Simulation summary

Within r²SCAN+rVV10, a surface Mo atom (bonded to 10 Mo, and to C of the adsorbate; level with the adsorbate-free surface's top heavy atom; one of 2 alike) beside intact adsorbed RuCp2 on bare Mo(110) slab (surface concentration Γ = 0.89 nm⁻²) (remark: partly dissociated, with a bond stretched by over 18%) is found to have a length of the shortest molybdenum–molybdenum bond of 2.67 Å, a largest bonded Mo–Mo distance of 3.14 Å and a surface–adsorbate Mo–C bond length of 2.66 Å.

Within r²SCAN with a full core hole, an O atom (neighbours Ga at 1.87 Å (which has 5 O), In at 2.10 Å (5 O), In at 2.17 Å (6 O), In at 2.47 Å (6 O)) in amorphous indium-gallium oxide (1:2 In:Ga) (quenched structure 5, no defects, broadening of 1 eV, energy axis shifted so the ZnO peak matches experiment) (remark: not checked against measurements; a learned potential made the glass) is found to have a X-ray absorption cross-section σ at O K-edge peak 1 of 3 of 1.17 Mb, an absolute height of the 2nd of 3 peaks in the oxygen K-edge absorption spectrum of 0.72 Mb and an O K-edge XANES intensity at the top of peak 3 of 3 (as a cross section) of 0.47 Mb.

a shorted capacitor of tetragonal (P4mm) KNbO3 (001) between Ru-ended RuAl(001) electrodes (16 cation planes thick, ending in NbO2 below and KO above, CsCl-type RuAl strained to fit the film, abrupt single-domain model, polarized toward the top interface, planes counted from the interface that the polarization points away from) was studied in r²SCAN+rVV10 (remark: not checked against measurements; the electrode is strained by up to 5.8%), where its layer-resolved density of states at EF for cation layer 1 equals 0.11 per eV per cation, its layer-resolved density of states at EF for cation layer 2 equals 0.0053 per eV per cation, its layer-resolved density of states at EF for cation layer 3 equals 0.0075 per eV per cation, its layer-resolved density of states at EF for cation layer 4 equals 0.00014 per eV per cation, its layer-resolved density of states at EF for cation layer 5 equals 0.00094 per eV per cation and its layer-resolved density of states at EF for cation layer 6 equals 1.6e-05 per eV per cation.

An O atom (of a hydroxyl; neighbours Ga at 1.89 Å (which has 4 O), Ga at 2.11 Å (5 O); H at 0.971 Å; 0.97 Å from the defect) at interstitial H (charge +1; as a hydroxyl; nearest metals Ga at 2.4 Å, Ga at 2.5 Å, Ga at 3.2 Å, Ga at 3.2 Å and In at 3.5 Å) in amorphous In-Ga-Zn oxide (In:Ga:Zn = 2:3:1) was studied in HSE06 on r²SCAN geometries (remark: such values missed their lab check; a learned potential made the glass; includes a lasting rearrangement of the glass), where its C_Q(¹⁷O) equals -5.91 MHz and its quadrupolar asymmetry equals 0.65.

gaseous SbCl2(SMe) (name: dichloro(methanethiolato)antimony) was studied in G0W0@ωB97X-D3(BJ)//ωB97X-D3(BJ) (remark: not checked against measurements), where its EB of occupied level 8 (numbered from the HOMO, degenerate levels grouped) equals 15.3 eV, its EB of occupied level 9 (numbered from the HOMO, degenerate levels grouped) equals 17.7 eV, its EB of occupied level 10 (numbered from the HOMO, degenerate levels grouped) equals 21.0 eV, its EB of occupied level 11 (numbered from the HOMO, degenerate levels grouped) equals 24.4 eV, its EB of occupied level 12 (numbered from the HOMO, degenerate levels grouped) equals 24.7 eV and its EB of occupied level 13 (numbered from the HOMO, degenerate levels grouped) equals 25.5 eV.

Within HSE06, a substitutional W impurity at the In site adjacent to an O interstitial (W_In–Oᵢ) in bixbyite diindium trioxide (most favourable atomic arrangement for each defect charge) (remark: not checked against measurements) is found to have a min. slope of formation energy vs. (001) biaxial tensile strain across orientational variants of the defect, q = +3, EF = VBM of -108 meV/%, a (dE_f/dε_∥)_max over orientations, (001) biaxial strain, tension positive, q = +3, EF = E_VBM of -48 meV/%, a minimum ∂E_form/∂ε over orientations, uniaxial tension along [110] with lateral relaxation, charge state +3, Fermi level at Ev of -60 meV/% and a formation energy change per unit tensile strain under [110] uniaxial stress, highest value over orientations, q = +3, EF at the valence band maximum of 0 meV/%.

Within harmonic transition-state theory on r²SCAN+rVV10//rev-vdW-DF2, the reaction TiCpCl2* → TiCl2* + (Cp)* on Si/Ti-terminated C54-TiSi2(131) (axes a < b < c) (remark: the same calculation in rev-vdW-DF2 missed its lab check on barriers; the barrier may be too low, as DFT didn't follow the whole path; a much lower path may exist; DFT didn't follow the whole path) is found to have a log10 kf(200 °C) in s⁻¹ of -0.4, a log10 kf(300 °C) in s⁻¹ of 2.0, a log10 kf(400 °C) in s⁻¹ of 3.7 and a log10 of the reverse rate coefficient in s⁻¹ per surface site at 300 °C, for unit coverages of the reacting species of 0.3.

SiH₂I₂ on hydroxylated wurtzite-phase ZnO(0001) carrying 5.6 μ-OH groups per nm² (coverage 0.92 per nm², reacted: split into SiH2 (on O) and 2 × I (on Zn), 2 I-Si bonds opened) was studied in r²SCAN+rVV10 (remark: not checked against measurements; the slab has an unscreened polarization field; other products may be lower), where its E_ads for reactive adsorption from the gas phase (negative if exothermic) equals -5.50 eV.

Within HSE06-D3(BJ)//r²SCAN+rVV10, the ligand transfer F* + HCl → Cl* + HF, which hands Cl to a top Sc atom (originally bonded to 6 F) on sixfold-coordinated site on ScF₃(100) (1.62 nm² slab cell) (remark: not checked against measurements) is found to have a ΔE_min of the bound states found relative to the separated reactants of -1.17 eV and an energy change from the most tightly bound state found to the separated products of 1.25 eV.

A substitutional Mn impurity at the Ga site adjacent to a missing N atom (MnGa–VN) in hexagonal gallium mononitride (most favourable atomic arrangement for each defect charge) was studied in DD-r²SCAN (remark: not checked against measurements), where its defect relaxation volume for q = 0 equals -0.2 Å³, its dE_f/dε for biaxial strain in the (001) plane, tension positive, q = 0 equals 7 meV/% and its ∂E_form/∂ε for [100] uniaxial loading with free lateral relaxation, tensile strain positive, charge 0 equals 2 meV/%.

Within LAK ΔSCF on r²SCAN geometries, the nearest metal to an H on metal at interstitial H (charge -1) in amorphous In-Ga-Zn oxide (In:Ga:Zn = 1:3:6) (remark: not checked against measurements; a learned potential made the glass; without the cell's charged background, about 0.2 eV higher per unit of positive charge; some sites include a lasting rearrangement of the glass; most sites probably have a lower form) is found to have a ΔEB(Zn 2p) averaged over the 18 sites with a first coordination shell of 3 O and 1 H, measured from the mean Zn value in the film without defects of 0.10 eV and a ΔEB(Zn 2p) averaged over the 5 sites with a first coordination shell of 4 O and 1 H, measured from the mean Zn value in the film without defects of 0.04 eV.

Within DD-PBE0 on HSE06 geometries, a substitutional vanadium impurity at the Ga site in zinc-blende gallium monoarsenide (charge 0, spin 1, about Td symmetry, nucleus: V with 4 As at 2.47 Å, part of the defect and with the most spin) (remark: not checked against measurements) is found to have a ⁵¹V quadrupolar coupling constant of 0.00 MHz.

An N atom (bonded to 2 C and Ta, and to Si of the surface; N-C 1.49 to 1.50 Å, N-Ta 2.38 Å, N-surface Si 1.85 Å) of intact adsorbed Ta(NMe2)5 on bare β-Si3N4(0001) (coverage 0.67 per nm²) was studied in r²SCAN ΔSCF on r²SCAN+rVV10 geometries (remark: not checked against measurements; the surface is metastable, as it has a lower form; at best metastable, as a reacted form is lower), where its nitrogen 1s core-level binding-energy shift relative to N bonded to 2 C and Ta in gaseous Ta[N(CH3)2]5, mean of 5 atoms of this kind equals 2.01 eV, its initial-state effect on the N 1s CLBE shift, referenced to N bonded to 2 C and Ta in Ta(NMe2)5 vapor, mean over 5 such atoms equals 3.05 eV and its final-state contribution to the N 1s core-level shift vs. N bonded to 2 C and Ta in gas-phase Ta(NMe2)5, averaged over 5 such atoms equals -1.04 eV.

Within r²SCAN+rVV10, a substitutional W impurity at the Bi site (WBi) in rhombohedral dibismuth tritelluride is found to have a shortest W–Te bond length, q = +3 of 2.62 Å, an off-center distance of the W dopant, charge state +3 of 0.05 Å, a shortest W–Te bond length, q = +2 of 2.72 Å, an off-center distance of the W dopant, charge state +2 of 0.13 Å, a shortest W–Te bond length, q = +1 of 2.75 Å and an off-center distance of the W dopant, charge state +1 of 0.19 Å.

Within r²SCAN on HSE06 geometries, Sr on Zr's site next to Ta on Zr's site in monoclinic ZrO2 [P21/c] (charge -2, spin 1/2, about C1 symmetry, nucleus: O with 1 Ta at 1.95 Å, 1 Zr at 1.98 Å and 1 Sr at 2.29 Å, 1.95 Å from the atom with the most spin) is found to have an eQV_zz/h at the ¹⁷O nucleus of 2.38 MHz and a N↑ − N↓ in the atom's Voronoi cell of 0.011 electrons.

Within r²SCAN-D4/SMD//B3LYP-D4, cleavage of the In-O bond of an In(OH)₂(H₂O)-OSn(OH)₃ model cluster (oxide of In, Ga, Zn or Sn, e.g. IGZO, ITO) by HCl in water (pathway with the new ligand coordinating to the metal first, 3 additional explicit waters, preformed etchant complex at 1 mol/L) (remark: this method missed its lab check; the metal has fewer neighbors than in many solids, so may react far more easily than its film; the metal may hold too few waters; ωB97M-V's barriers on metals are below measured ones; forms with a further bridge, which can be much lower, were left out) is found to have a Δ‡G at 25 °C (greatest increase from the reactants or any preceding local minimum) of 44.4 kJ/mol and a log10 of the Eyring rate constant per bond (s⁻¹) at 25 °C and 1 M preassociated etchant of 5.0.

Within PBEsol on r²SCAN+rVV10 geometries, a free-standing (100) film of 8 cation layers cut from tetragonal (P42/nmc) Hf0.5Zr0.5O2 (indexed on a 3.6 × 3.6 × 5.2 Å cell, Hf and Zr in alternate planes, with 2 H2O taken up on each face per 37 Å² cell) (remark: the same calculation in r2SCAN+rVV10 missed its lab check; the bare film is only metastable) is found to have a total-energy change on adsorption per H₂O added to the pristine slab (negative if stabilizing) of -1.695 eV.

Within ωB97M-V/C-PCM//B3LYP-D4, Si–Si bond scission by HF₂⁻ in water for the silicon model cluster Si(SiH₃)F₂–SiH₃ (with 1 more explicit water and 1 M etchant, adduct-forming associative path) (remark: this method missed its lab check; with so few waters the barrier may be far off) is found to have a Δ‡G at 25 °C (greatest increase from the reactants or any preceding local minimum) of 54.2 kJ/mol and a log10 of the pseudo-first-order Eyring rate constant per bond in s⁻¹ at 25 °C and 1 mol/L etchant of 3.3.

Within PBE0-D3(BJ) on r²SCAN+rVV10 geometries, the reaction Sr-O + H2 → Sr-H + H-O of one molecule with one Sr-O bond in amorphous phase of SrTiO₃ (at one 2.47 Å Sr–O bond chosen for a low-energy product, with the attacked Sr bonded to 8 O and the leaving O bonded to 1 Ti and 2 Sr at 102° and 117° to the bond) (remark: a learned potential made the glass; reducing the cations instead may be far more favourable; the attacked bond doesn't fully break; a higher saddle may lie on the way) is found to have a calculated HOMO–LUMO gap of the transition-state cell at Γ of 5.60 eV.

Ni(CH3CH(CH2)NCHCHNCH(CH3)CH3)(iPr-dad) adsorbed on Al-terminated NiAl(100) (iPr-dad: 1,4-diisopropyl-1,4-diazabutadiene) was studied in rev-vdW-DF2, where its shortest interfacial Ni–Al bond, adsorbate Ni to surface Al equals 2.26 Å, its shortest interfacial C–Al bond, adsorbate C to surface Al equals 2.04 Å, its shortest interfacial N–Al bond, adsorbate N to surface Al equals 1.88 Å, its longest intra-adsorbate C-C bond length equals 1.53 Å, its longest Ni-N bond length in the adsorbate equals 2.17 Å and its longest C-N bond length in the adsorbate equals 1.51 Å.

Within PBEsol + harmonic transition-state theory on rescaled r²SCAN geometries and vibrations, H migration by the interstitial mechanism in NbSi2 [P6222] (no tunneling, in the fastest direction, along [001]) (remark: not checked against measurements) is found to have a log10 of the diffusion coefficient in m²/s at 100 °C of -12.8, a log10 of the diffusion coefficient in m²/s at 400 °C of -9.7, a log10 of the diffusion coefficient in m²/s at 800 °C of -8.2, an activation energy for diffusion from the Arrhenius slope at 400 °C of 0.53 eV and a log₁₀ of the diffusivity prefactor in m²/s at 400 °C of -5.7.

Within PBEsol (partly with r²SCAN force constants) + T-matrix, a substitutional Na impurity at the Al site (NaAl) in AlSb (aluminium antimonide) [F-43m] (net charge -2 e) (remark: not checked against measurements; the defect's scattering is probably a little low; a charged defect's resonance can depend on the cell's size; rough, as an atom is too loosely held to be harmonic) is found to have a lowest resonance frequency of phonon scattering from scattering phase shifts, sharp and broad resonances alike of 0.78 THz.

Co(tmeda)Cl₂* + SiH₃* → Co(tmeda)Cl* + SiH₃Cl* on CoSi₂(111) (Si-terminated) (tmeda: tetramethylethylenediamine) was studied in optB88-vdW//rev-vdW-DF2 (remark: this method puts whole depositions too far uphill), where its ΔE of reaction with adsorbates at infinite separation equals 0.23 eV.

An ordered monolayer of the carboxylic acid C7HF5O2 (R-COOH → RCOO* + ½ H2, R = pentafluorophenyl) on adsorbate-free Ir(111) surface (1-molecule cell, 2.62 molecules/nm²) was studied in r²SCAN+rVV10 on rev-vdW-DF2 geometries (remark: this kind of calculation missed its lab check; such changes were mostly too negative), where its work function shift relative to the uncoated surface equals -0.49 eV.